Relaxed structures from a DFT study of AlHCl adsorbed on Al/Cu-terminated θ-CuAl2(101)

They can include metastable forms and reference structures, such as a clean host or a free molecule. Learned potentials proposed many of the starting structures, and made any amorphous part.

A slab (Al49ClCu24H), relaxed in rev-vdW-DF2 with the first 30 atoms held:
75
Lattice="12.0884 0 0 -3.0221 11.6434 0 0 0 22.5" pbc="T T F"
Al 3.979 2.763 6
Al 10.023 2.763 6
Al 0.957 6.644 6
Al 7.001 6.644 6
Al -2.065 10.525 6
Al 3.979 10.525 6
Cu 0 1.254 6.348
Cu 6.044 1.254 6.348
Cu 3.022 5.135 6.348
Cu 9.066 5.135 6.348
Cu 0 9.016 6.348
Cu 6.044 9.016 6.348
Al 0.957 3.626 6.696
Al 7.001 3.626 6.696
Al 3.979 7.507 6.696
Al 10.023 7.507 6.696
Al 0.957 11.388 6.696
Al 7.001 11.388 6.696
Al 2.065 1.235 7.896
Al 8.11 1.235 7.896
Al -0.957 5.116 7.896
Al 5.088 5.116 7.896
Al 2.065 8.997 7.896
Al 8.11 8.997 7.896
Cu 3.022 3.607 8.244
Cu 9.066 3.607 8.244
Cu 0 7.488 8.244
Cu 6.044 7.488 8.244
Cu 3.022 11.369 8.244
Cu 9.066 11.369 8.244
Al 5.063 2.075 8.588
Al 11.117 2.073 8.593
Al 2.053 5.967 8.594
Al 8.081 5.962 8.593
Al -0.978 9.841 8.584
Al 5.076 9.852 8.588
Al 0.955 3.574 9.743
Al 7.013 3.564 9.745
Al 3.991 7.467 9.748
Al 0.96 11.323 9.737
Al 10.034 7.447 9.755
Al 7.021 11.329 9.761
Cu 9.075 2.043 10.14
Cu -0.018 5.929 10.138
Cu 3.013 9.813 10.147
Cu 9.06 9.805 10.146
Cu 3.011 2.061 10.168
Cu 6.017 5.921 10.163
Al 3.975 4.4 10.447
Al 0.957 0.515 10.529
Al 7.049 0.487 10.51
Al 10.043 4.37 10.506
Al 0.96 8.269 10.503
Al 7.012 8.257 10.514
Al 5.083 1.955 11.603
Al 8.08 5.875 11.63
Al 5.062 9.765 11.646
Al 11.138 2.016 11.685
Al 1.999 5.886 11.672
Al -1.002 9.761 11.651
Cu 3.035 0.43 12.004
Cu 9.121 0.435 12.04
Cu 0.018 4.311 12.02
Cu 6.088 4.284 12.032
Cu 3.039 8.208 12.027
Cu 9.094 8.18 12.03
Al 7.809 2.56 12.341
Al 4.675 6.418 12.306
Al 1.658 10.302 12.33
Al 7.734 10.287 12.341
Al 1.841 2.712 12.358
Al -1.352 6.393 12.357
H 2.954 3.41 13.596
Al 4.485 4.114 13.782
Cl 4.911 3.909 15.851

A slab (Al49ClCu24H), relaxed in rev-vdW-DF2 with the first 30 atoms held:
75
Lattice="12.0884 0 0 -3.0221 11.6434 0 0 0 22.5" pbc="T T F"
Al 3.979 2.763 6
Al 10.023 2.763 6
Al 0.957 6.644 6
Al 7.001 6.644 6
Al -2.065 10.525 6
Al 3.979 10.525 6
Cu 0 1.254 6.348
Cu 6.044 1.254 6.348
Cu 3.022 5.135 6.348
Cu 9.066 5.135 6.348
Cu 0 9.016 6.348
Cu 6.044 9.016 6.348
Al 0.957 3.626 6.696
Al 7.001 3.626 6.696
Al 3.979 7.507 6.696
Al 10.023 7.507 6.696
Al 0.957 11.388 6.696
Al 7.001 11.388 6.696
Al 2.065 1.235 7.896
Al 8.11 1.235 7.896
Al -0.957 5.116 7.896
Al 5.088 5.116 7.896
Al 2.065 8.997 7.896
Al 8.11 8.997 7.896
Cu 3.022 3.607 8.244
Cu 9.066 3.607 8.244
Cu 0 7.488 8.244
Cu 6.044 7.488 8.244
Cu 3.022 11.369 8.244
Cu 9.066 11.369 8.244
Al 5.061 2.083 8.589
Al 11.124 2.091 8.602
Al 2.055 5.967 8.589
Al 8.09 5.961 8.587
Al -0.982 9.836 8.577
Al 5.067 9.833 8.591
Al 10.034 7.438 9.738
Al 0.964 11.325 9.733
Al 6.991 11.334 9.732
Al 0.979 3.588 9.758
Al 7.013 3.565 9.756
Al 3.994 7.447 9.764
Cu 9.047 2.044 10.138
Cu 6.035 5.922 10.146
Cu 3.024 9.808 10.147
Cu 2.995 2.044 10.156
Cu -0.01 5.925 10.15
Cu 9.046 9.818 10.165
Al 0.95 0.506 10.46
Al 7.024 0.486 10.506
Al 3.985 4.374 10.518
Al 10.032 4.376 10.504
Al 1.003 8.239 10.504
Al 6.996 8.275 10.529
Al 5.056 1.991 11.618
Al 2.037 5.885 11.643
Al 8.064 5.876 11.65
Al -0.972 9.725 11.572
Al 11.055 1.987 11.671
Al 5.093 9.774 11.681
Cu 3.052 0.396 12.004
Cu 9.088 0.422 12.023
Cu 0.018 4.311 12.031
Cu 6.071 4.298 12.031
Cu 3.072 8.199 12.046
Cu 9.081 8.188 11.995
Al 1.62 2.483 12.309
Al -1.37 6.404 12.338
Al 4.707 6.403 12.343
Al 1.713 10.295 12.335
Al 7.713 2.505 12.352
Al 7.888 10.477 12.368
Al 2.045 0.46 14.147
Cl 9.133 11.04 14.499
H 2.697 0.533 15.594

A slab (Al49ClCu24H), relaxed in rev-vdW-DF2 with the first 30 atoms held:
75
Lattice="12.0884 0 0 -3.0221 11.6434 0 0 0 22.5" pbc="T T F"
Al 3.979 2.763 6
Al 10.023 2.763 6
Al 0.957 6.644 6
Al 7.001 6.644 6
Al -2.065 10.525 6
Al 3.979 10.525 6
Cu 0 1.254 6.348
Cu 6.044 1.254 6.348
Cu 3.022 5.135 6.348
Cu 9.066 5.135 6.348
Cu 0 9.016 6.348
Cu 6.044 9.016 6.348
Al 0.957 3.626 6.696
Al 7.001 3.626 6.696
Al 3.979 7.507 6.696
Al 10.023 7.507 6.696
Al 0.957 11.388 6.696
Al 7.001 11.388 6.696
Al 2.065 1.235 7.896
Al 8.11 1.235 7.896
Al -0.957 5.116 7.896
Al 5.088 5.116 7.896
Al 2.065 8.997 7.896
Al 8.11 8.997 7.896
Cu 3.022 3.607 8.244
Cu 9.066 3.607 8.244
Cu 0 7.488 8.244
Cu 6.044 7.488 8.244
Cu 3.022 11.369 8.244
Cu 9.066 11.369 8.244
Al 5.074 2.083 8.595
Al 11.109 2.07 8.595
Al 2.058 5.973 8.594
Al 8.082 5.958 8.581
Al -0.977 9.842 8.589
Al 5.069 9.838 8.606
Al 0.944 3.569 9.727
Al 10.027 7.441 9.721
Al 7 11.345 9.745
Al 7.02 3.568 9.761
Al 3.993 7.457 9.764
Al 0.961 11.342 9.773
Cu 3.013 2.033 10.13
Cu -0.006 5.937 10.143
Cu 9.059 2.05 10.153
Cu 6.033 5.925 10.15
Cu 3.012 9.818 10.16
Cu 9.057 9.83 10.166
Al 0.974 0.534 10.457
Al 7.011 0.5 10.508
Al 4 4.386 10.497
Al 10.032 4.385 10.507
Al 0.989 8.261 10.511
Al 6.998 8.275 10.521
Al 8.063 5.867 11.646
Al -0.975 9.758 11.612
Al 5.04 1.988 11.658
Al 11.087 2.034 11.722
Al 2.038 5.893 11.657
Al 5.081 9.782 11.686
Cu 9.074 0.441 12.026
Cu 0.017 4.338 12.021
Cu 6.062 4.301 12.035
Cu 3.058 8.205 12.045
Cu 9.084 8.17 11.972
Cu 2.974 0.463 12.114
Al 1.929 2.837 12.247
Al -1.363 6.415 12.331
Al 4.722 6.43 12.348
Al 1.694 10.34 12.348
Al 7.828 10.438 12.311
Al 7.712 2.525 12.366
Al 0.92 0.656 13.497
H 9.069 10.853 13.489
Cl 0.695 1.182 15.555

A slab (Al49ClCu24H), relaxed in rev-vdW-DF2 with the first 30 atoms held:
75
Lattice="12.0884 0 0 -3.0221 11.6434 0 0 0 22.5" pbc="T T F"
Al 3.979 2.763 6
Al 10.023 2.763 6
Al 0.957 6.644 6
Al 7.001 6.644 6
Al -2.065 10.525 6
Al 3.979 10.525 6
Cu 0 1.254 6.348
Cu 6.044 1.254 6.348
Cu 3.022 5.135 6.348
Cu 9.066 5.135 6.348
Cu 0 9.016 6.348
Cu 6.044 9.016 6.348
Al 0.957 3.626 6.696
Al 7.001 3.626 6.696
Al 3.979 7.507 6.696
Al 10.023 7.507 6.696
Al 0.957 11.388 6.696
Al 7.001 11.388 6.696
Al 2.065 1.235 7.896
Al 8.11 1.235 7.896
Al -0.957 5.116 7.896
Al 5.088 5.116 7.896
Al 2.065 8.997 7.896
Al 8.11 8.997 7.896
Cu 3.022 3.607 8.244
Cu 9.066 3.607 8.244
Cu 0 7.488 8.244
Cu 6.044 7.488 8.244
Cu 3.022 11.369 8.244
Cu 9.066 11.369 8.244
Al 5.081 2.099 8.581
Al 11.106 2.072 8.589
Al 2.054 5.956 8.572
Al 8.108 5.96 8.615
Al -0.978 9.846 8.593
Al 5.057 9.84 8.598
Al 0.97 3.552 9.729
Al 3.994 7.436 9.742
Al 0.956 11.366 9.71
Al 7.02 3.562 9.763
Al 10.037 7.454 9.769
Al 7.002 11.327 9.758
Cu 3.015 2.046 10.145
Cu -0.007 5.908 10.118
Cu 6.053 5.915 10.136
Cu 9.027 9.809 10.136
Cu 9.058 2.047 10.151
Cu 2.976 9.802 10.195
Al 0.954 0.517 10.489
Al 7.01 0.493 10.511
Al 4.032 4.348 10.511
Al 0.944 8.256 10.46
Al 6.995 8.256 10.506
Al 10.041 4.401 10.552
Al 2.042 5.823 11.611
Al -1.062 9.77 11.63
Al 5.044 1.969 11.679
Al 11.085 1.993 11.66
Al 8.103 5.902 11.692
Al 5.028 9.737 11.662
Cu 3.039 0.418 12.001
Cu 9.085 0.413 12.031
Cu 0.039 4.295 11.996
Cu 6.089 4.307 12.04
Cu 3.033 8.121 12.01
Cu 9.059 8.19 12.023
Al 1.679 2.514 12.347
Al 7.712 2.508 12.341
Al 4.775 6.438 12.328
Al -1.076 6.697 12.334
Al 1.565 10.225 12.411
Al 7.69 10.263 12.364
Al 1.112 7.662 13.63
H 0.894 9.383 13.823
Cl 1.621 7.016 15.601

A slab (Al49ClCu24H), relaxed in rev-vdW-DF2 with the first 30 atoms held:
75
Lattice="12.0884 0 0 -3.0221 11.6434 0 0 0 22.5" pbc="T T F"
Al 3.979 2.763 6
Al 10.023 2.763 6
Al 0.957 6.644 6
Al 7.001 6.644 6
Al -2.065 10.525 6
Al 3.979 10.525 6
Cu 0 1.254 6.348
Cu 6.044 1.254 6.348
Cu 3.022 5.135 6.348
Cu 9.066 5.135 6.348
Cu 0 9.016 6.348
Cu 6.044 9.016 6.348
Al 0.957 3.626 6.696
Al 7.001 3.626 6.696
Al 3.979 7.507 6.696
Al 10.023 7.507 6.696
Al 0.957 11.388 6.696
Al 7.001 11.388 6.696
Al 2.065 1.235 7.896
Al 8.11 1.235 7.896
Al -0.957 5.116 7.896
Al 5.088 5.116 7.896
Al 2.065 8.997 7.896
Al 8.11 8.997 7.896
Cu 3.022 3.607 8.244
Cu 9.066 3.607 8.244
Cu 0 7.488 8.244
Cu 6.044 7.488 8.244
Cu 3.022 11.369 8.244
Cu 9.066 11.369 8.244
Al 5.048 2.063 8.567
Al 11.103 2.08 8.592
Al 2.062 5.974 8.615
Al 8.083 5.963 8.584
Al -0.979 9.839 8.587
Al 5.076 9.848 8.586
Al 6.991 3.56 9.698
Al 10.03 7.447 9.739
Al 0.95 3.564 9.752
Al 4.028 7.461 9.78
Al 0.962 11.316 9.755
Al 7.006 11.34 9.76
Cu 2.969 2.022 10.131
Cu -0.034 5.913 10.136
Cu 3.009 9.795 10.144
Cu 9.042 9.807 10.137
Cu 9.04 2.067 10.159
Cu 6.056 5.926 10.193
Al 0.938 0.487 10.507
Al 7.031 0.467 10.493
Al 3.929 4.361 10.462
Al 0.969 8.25 10.493
Al 7.021 8.225 10.546
Al 9.949 4.426 10.563
Al 4.999 1.897 11.582
Al 11.077 2.003 11.643
Al -0.987 9.762 11.633
Al 5.056 9.759 11.629
Al 1.961 5.878 11.689
Al 8.047 5.92 11.841
Cu 5.955 4.168 11.917
Cu 3.01 0.409 12.03
Cu 9.078 0.435 12.04
Cu -0.002 4.299 12.026
Cu 3.033 8.188 12.03
Cu 9.129 8.229 12.023
Al 1.642 2.507 12.344
Al 7.681 2.513 12.319
Al 4.583 6.309 12.345
Al -1.297 6.457 12.328
Al 1.665 10.286 12.346
Al 7.704 10.291 12.339
H 7.714 6.128 13.649
Al 6.401 5.119 14.015
Cl 6.373 4.604 16.063
